Simulation summary

crystal & space group & theory & atomic volume [Å^3/atom] \\
\hline
Ba$_2$SrTeO$_6$ & R-3 & HSEsol & 15.4 \\